DFT results

the reaction CH3CH2CH2CH3* → CH3CH2CH2CH2* + H* on Si-terminated tetragonal WSi2(112) by harmonic transition-state theory on RPBE//rev-vdW-DF2 (remark: the reactant is unbound in this method, so this means little) => log10 of the forward rate constant in s⁻¹ (200 °C) -3.6, log10 of the forward rate constant in s⁻¹ (300 °C) -1.0, log10 of the forward rate constant in s⁻¹ (400 °C) 0.9
F on O's site in amorphous InGaZnO4 of low density (5.24 g/cm³), at an O site originally bonded to Zn at 2.00 Å, In at 2.04 Å, In at 2.05 Å, Fermi level at the conduction band minimum, against ½F2 and ½O2 by DFT-HSE06 (remark: a learned potential made the glass; not checked against measurements; one site in one model) => formation energy (charge +1) -1.07 eV, formation energy (charge -1) -0.08 eV
a proton bound to O at the 180° domain wall on (11-20) in R3c LiTaO3, the Y wall, charge +1, defect at (0.25, 0.625, 0.875) of the non-polar parent's rhombohedral cell, one defect per 81 Å² of wall by r2SCAN on r2SCAN+rVV10 geometries (remark: not checked against measurements; a deeper place may be missing; uncorrected for its images' field, which can attract the wall) => binding energy to the wall (positive if they attract) 0.084 eV
polar orthorhombic (Pca21) Hf0.5Zr0.5O2 with W on 12.5% of the cation sites and compensating vacancies on 6.25% of the cation sites, stress-free, one quasi-random Zr14Hf12W4O64 cell, uniform polarization reversal through the tetragonal structure by r2SCAN+rVV10 (remark: this method missed its lab check; the polar phase is strongly distorted; the tetragonal structure is distorted; real films switch at far lower fields) => intrinsic coercive field from the path's steepest slope (forward) 28.9 MV/cm, intrinsic coercive field from the path's steepest slope (backward) 28.7 MV/cm
NiPd2Te2 in Ibam, r2SCAN structure, axes c < a < b by r2SCAN+SOC + Boltzmann transport with a constant relaxation time (remark: the same calculation in r2SCAN missed its lab check on Hall coefficients for a constant mean free path; the mean Hall coefficient's sign depends on the scattering that is assumed) => ordinary weak-field Hall coefficient at 295 K (negative if electron-like) (field along a) 7.27 ×10⁻¹⁰ m³/C, ordinary weak-field Hall coefficient at 295 K (negative if electron-like) (field along b) -3.41 ×10⁻¹⁰ m³/C, ordinary weak-field Hall coefficient at 295 K (negative if electron-like) (field along c) 0.246 ×10⁻¹⁰ m³/C, ordinary weak-field Hall coefficient at 295 K (negative if electron-like) (averaged over directions) 1.37 ×10⁻¹⁰ m³/C
SiHF$_3$ on Ni/Si-terminated NiSi(111) by r2SCAN+rVV10//rev-vdW-DF2 (remark: the same calculation in rev-vdW-DF2 missed its lab check on binding energies) => harmonic free energy of adsorption at 10 Pa (200 °C) 0.82 eV, harmonic free energy of adsorption at 10 Pa (300 °C) 1.03 eV, harmonic free energy of adsorption at 10 Pa (400 °C) 1.24 eV
InP in F-43m, in shear on (110) along [001], other stresses relaxed by DFT-PBEsol => true shear stress (at 21% shear strain) 8.76 GPa, true shear stress (at 24.5% shear strain) 9.86 GPa, true shear stress (at 26.2% shear strain) 10.2 GPa, true shear stress (at 26.7% shear strain) 10.1 GPa
wet-chemical oxidation of the Ge-H bond in GeH(GeH$_3$)$_2$-H (cluster model for Ge) with an aqueous Br$_2$ solution, 3 further explicit waters, etchant at 1 mol/L by PBE0-D3(BJ)/SMD//B3LYP-D4 (remark: this method missed its lab check) => Gibbs energy of the reactant complex relative to the separated reactants (25 °C) 28.0 kJ/mol, Gibbs energy of the product complex relative to the separated reactants (25 °C) -209.9 kJ/mol
N1 Ti1 in Fm$\bar{3}$m, no. 225, I bound to the N vacancy, I next to 6 Ti and 12 N, including the vacancy's formation, I taken from HI with release of H2, removed N referred to the pure element by PBEsol on rescaled r2SCAN geometries (remark: not checked against measurements; the small cell strains the trapped impurity, raising its energy) => solution energy (without zero-point energy) 10.89 eV, solution energy (with zero-point energy from r2SCAN) 10.92 eV
α-cristobalite SiO2(101) with 4.9 single silanols per nm², Ga atom (bonded to 3 N, and to O of the surface) of intact adsorbed Ga(NMe2)3, coverage 0.61 per nm² by r2SCAN ΔSCF on r2SCAN+rVV10 geometries (remark: not checked against measurements; at best metastable, as a reacted form is lower) => core-level Ga 2p3/2 binding-energy shift (relative to Ga bonded to 3 N in gaseous Ga(NMe2)3) 0.57 eV, initial-state part of the Ga 2p3/2 shift (relative to Ga bonded to 3 N in gaseous Ga(NMe2)3) 1.03 eV, final-state (screening) part of the Ga 2p3/2 shift (relative to Ga bonded to 3 N in gaseous Ga(NMe2)3) -0.46 eV
the gas-phase reaction Mg(guan)2 → Mg(guan) + guan, guan: N,N'-diisopropyl-2-dimethylamidoguanidinato by ωB97M(2)//PBE0-D3(BJ) (remark: not checked against measurements) => bond dissociation enthalpy at 298 K 434.9 kJ/mol
Ru1 Ti1 in Pm$\bar{3}$m, no. 221, vacancy-mediated migration of W, on Ru's site, paired with a vacancy of Ru by DFT-r2SCAN => Bader charge of W (in the lowest state) -1.09 e, magnetic moment of W (in the lowest state) 0.0 μB, relaxation volume (in the lowest state) -1.0 Å³, shortest W-Ti distance (in the lowest state) 2.65 Å, shortest W-Ru distance (in the lowest state) 3.09 Å
amorphous TiO$_2$ film surface with an areal OH density of 4.1/nm², reaction Ru(tmm)(CO)3 → Ru(tmm)(CO)2* + CO (Ru(tmm)(CO)3 = tricarbonyl(trimethylenemethane)ruthenium) at a full inhibitor layer of butylphosphonic acid (bound by BuPO3H2 + OH* → PC4H10O3* + H2O; 3.4 per nm²), less one molecule per cell,, 1.46 nm² cell by HSE06-D3(BJ)//r2SCAN+rVV10 (remark: not checked against measurements; one patch of a glass that a learned potential made; the reference layer relaxed to a lower form) => reaction energy (from the separated reactants to the adsorbed products) 1.97 eV, reaction energy (from the separated reactants to the separated products) 2.10 eV
a-In–Ga–Zn–O with cation ratio In:Ga:Zn = 3:1:1, Zn atom (bonded to 3 O; to 4 O without the defect; 3.51 Å from the defect) at an O vacancy holding two H (charge +2; as one H on metal and a hydroxyl; the missing O was bonded to 1 In and 3 Zn; nearest metals In at 2.0 Å, Zn at 2.1 Å, Zn at 2.3 Å, Zn at 2.8 Å and Zn at 3.1 Å) by LAK on r2SCAN geometries (remark: such values missed their lab check; a learned potential made the glass) => quadrupole coupling C_Q of ⁶⁷Zn 54.9 MHz
monoclinic HfO2 in P21/c, N on O's site next to interstitial H, charge 0, on the O site with 3 Hf at 2.04 to 2.14 Å, atom: Hf with 6 O at 2.07 to 2.21 Å, 1 N at 2.11 Å and 1 H at 2.37 Å, 2.1 Å from the defect by DFT-r2SCAN => Bader charge of Hf (ground state) 2.61 e, change in the Bader charge of Hf (from the perfect crystal) -0.04 e
the reaction CCHCHCC* → CHCC* + CHC* on Ru(10-15) by rev-vdW-DF2 (remark: not checked against measurements) => reaction energy (each species adsorbed separately) 0.00 eV